First-principles data

DFT (r2SCAN) gives Ni_Pt in Ir₃Pt [P4/mmm] (substituted fraction x = 1/8) an average DOS within approximately ±0.4 eV of the Fermi level of 1.041 states/eV per atom.
DFT (PBEsol) predicts that ordered AlSb₀.₇₅P₀.₂₅ [P-43m] has a mean atomic volume of 27 Å^3/atom.
DFT (r2SCAN) gives the (11-20) facet of Ti₃Pt₂NiSi₃ [P3m1] (4.1-Å-thick slab) a surface energy per unit area of 2.2 J/m2.
MACE-MPA-0 (machine-learned potential) predicts that neutral v_Ru (4-fold site) in ScRu₆P₄ [P-6m2] (relative to the pure elements, supercell of 33 atoms) has a formation enthalpy of 1.2 eV.